Calculated properties

| Crystal | Symmetry | System | Functional | Remark | Conduction band minimum below the vacuum level [eV] |
|---|---|---|---|---|---|
| Sc₂AlIn₃N₆ | C2/m | (010)-oriented surface, slab thickness = 14.3 Å | LDA | - | 3.64 |
| GaAlO3 | R3c | (11-20) surface, 4.9 Å film | PBE+D3(BJ) | - | 4.77 |
| In₂SbI | P6₃mc | ultrathin sheet, 1 ML | r²SCAN | doubtful | 3.74 |
| CoAs2 | P21/c | (010) surface, 5.8 Å film | r2SCAN+rVV10 | - | 4.75 |
| Hf₂ZrSeS₅ | - | neutral hafnium-on-zirconium antisite in a sheet, 36 atoms per supercell | GGA-PBE | - | 5.31 |
| β-Sn₃N₄ | P6₃/m | (0001)-oriented surface, slab thickness = 3.5 Å | HSEsol | - | 4.77 |
| Y₂Si₂O₇ | - | (110)-oriented film, ~11 Å thick, outermost O replaced by S | WC | - | 2.50 |
| BiSbSeTe₂ | R3m | ultrathin sheet, 2 ML | r2SCAN+D3(BJ) | doubtful | 4.35 |